Calculated properties

formula, symmetry, case, theory, remark, result
OH-terminated amorphous SiO₂ (4.1 OH nm⁻²), -, "band of the C-H stretch of CH2 bonded to C and N (the lower in wavenumber of 2 such; one mode per cell) at the reacting site after the step O-H* + Hf(NEtMe)4 → O-Hf(NEtMe)3* + HNEtMe, 1.5 nm² per periodic cell", rev-vdW-DF2, "such values missed their lab check in r2SCAN+rVV10; one small patch, and a learned potential made the glass; the product may have lower forms", band position (harmonic approximation) 2852 cm-1
diamond cubic Si, Fd-3m, "Sb on Si's site next to interstitial F, charge 0, C3v symmetry, local vibrational mode: the only one, mainly a stretch of Si-F", DFT-r2SCAN, -, "harmonic wavenumber ν̃ 529 cm-1; harmonic vibrational frequency (64-site supercell, single k-point) 535 cm-1; harmonic frequency with one ²⁸Si atom 1.75 Å from the defect's F replaced by ³⁰Si 525 cm-1"
AlN(0001) with three NH₂ and one NH₃ per four surface Al atoms (one adsorbate on each), -, "band of the antisymmetric deformation of NH3 bonded to Al (mixed with the scissor of NH2 bonded to Al; 7 modes per cell), 1.0 nm² per periodic cell", r2SCAN+rVV10, the slab has an unscreened polarization field, intensity-weighted band centre (harmonic) 1648 cm-1; harmonic band position after H → D exchange 1190 cm-1
InGaZnO4, P2/m, "Mg on Zn's site next to interstitial H, Ga and Zn ordered in rows, charge +1, C1 symmetry, local vibrational mode: the highest of 3, mainly a stretch of O-H", DFT-r2SCAN, -, harmonic wavenumber ν̃ 3644 cm-1; harmonic vibrational frequency of the deuterated defect (H → D) 2645 cm-1; harmonic wavenumber after ¹⁶O → ¹⁸O isotopic substitution of one oxygen atom 0.97 Å from the defect's hydrogen 3633 cm-1
gaseous HN3⁺, -, "doublet, cation of: hydrazoic acid", ωB97X-D3(BJ), -, harmonic wave number ν̃ of vibration 1 of 6 in order of increasing energy 450 cm-1; harmonic wave number ν̃ of vibration 2 of 6 in order of increasing energy 477 cm-1; harmonic wave number ν̃ of vibration 3 of 6 in order of increasing energy 939 cm-1; harmonic wave number ν̃ of vibration 4 of 6 in order of increasing energy 1276 cm-1; harmonic wave number ν̃ of vibration 5 of 6 in order of increasing energy 2153 cm-1; harmonic wave number ν̃ of vibration 6 of 6 in order of increasing energy 3316 cm-1
gaseous As(SH)⁻, -, "doublet, anion of: (sulfanyl)arsenic", ωB97X-D3(BJ), -, harmonic wave number ν̃ of vibration 1 of 3 in order of increasing energy 367 cm-1; harmonic wave number ν̃ of vibration 2 of 3 in order of increasing energy 752 cm-1; harmonic wave number ν̃ of vibration 3 of 3 in order of increasing energy 2649 cm-1
otherwise clean GaN(10-10), -, "band of the bend of NH bonded to three Ga (2 modes per cell) at the reacting site before the step H* + H* → H2(g) (at two bonded surface atoms (Ga-H and N-H)), 1.3 nm² per periodic cell", rev-vdW-DF2, -, intensity-weighted band centre (harmonic) 927 cm-1
2H-molybdenum disulfide, -, "point defect Hᵢ, 2H polytype, at the measured lattice, charge 0, Cs symmetry, local vibrational mode: the 2nd highest of 3, a bend or wag of H across its bond to S", DFT-PBEsol, -, harmonic wavenumber ν̃ 537 cm-1
β-Ga2O3, C2/m, "Mg on Ga's site next to interstitial H, charge 0, at a 6-fold site of Ga, C1 symmetry, local vibrational mode: the 2nd highest of 2, a bend or wag of H across its bond to O", DFT-r2SCAN, -, harmonic wavenumber ν̃ 1141 cm-1; harmonic vibrational frequency of the deuterated defect (H → D) 836 cm-1; harmonic wavenumber after ¹⁶O → ¹⁸O isotopic substitution of one oxygen atom 0.98 Å from the defect's hydrogen 1139 cm-1
4H-SiC, P63mc, "B on Si's site next to interstitial C, 4H polytype, charge -1, Cs symmetry, local vibrational mode: the highest of 3, shared by the defect's B and C", DFT-r2SCAN, -, harmonic wavenumber ν̃ 1309 cm-1; harmonic wavenumber ν̃ with the defect's carbon-12 atom replaced by carbon-13 1284 cm-1; harmonic local-mode frequency with boron-10 substituted for the defect's boron-11 atom 1341 cm-1
C-type scandium oxide, -, "point defect Hᵢ, charge +1, C1 symmetry, local vibrational mode: the 2nd highest of 3, a bend or wag of H across its bond to O", HSE06 at r2SCAN's lattice, -, harmonic wavenumber ν̃ 1127 cm-1
H-terminated Ge(100)-(2×1) (one H per dimer atom), -, "band of the Ge-H stretch of GeH bonded to three Ge (4 modes per cell) at the reacting site after the step Ge-H* + Hf(NEtMe)4 → Ge-Hf(NEtMe)3* + HNEtMe, 1.3 nm² per periodic cell", rev-vdW-DF2, the product may have lower forms, intensity-weighted band centre (harmonic) 1946 cm-1
corundum (alumina), -, "point defect C_{O}, charge +3, C1 symmetry, local vibrational mode: the 2nd highest of 2, an asymmetric O-C-O stretch", PBEsol at r2SCAN's lattice, "its lab check passed, but had no case like this; may lie within the host's longitudinal optical band", harmonic wavenumber ν̃ 933 cm-1
β-Si3N4(0001) with 6.0 NH2 and 6.0 NH per nm², -, "band of the rock of CH3 bonded to N (the 2nd highest in wavenumber of 4 such; one mode per cell) at the reacting site after the step N-H* + SiMe3(NMe2) → N-SiMe2(NMe2)* + CH4, 1.5 nm² cell", r2SCAN+rVV10, such values missed their lab check in r2SCAN+rVV10; the product may have lower forms, band position (harmonic approximation) 1164 cm-1; harmonic band position after H → D exchange 932 cm-1
zincblende SiGe, -, "B_{Si}–V_{Si} center, an ordered alloy, charge -1, Cs symmetry, local vibrational mode: the 3rd highest of 3, mainly a stretch of Ge-B", HSE06 at r2SCAN's lattice, another spin is lower in r2SCAN, "harmonic vibrational frequency (64-site supercell, single k-point) 514 cm-1"
"Ru(0001), with a full layer of H in fcc hollows", -, "band of the in-plane vibration of H bonded to three Ru (the lower in wavenumber of 2 such; 26 modes per cell), 1.0 nm² cell", DFT-PBEsol, such values missed their lab check in r2SCAN+rVV10, intensity-weighted band centre (harmonic) 902 cm-1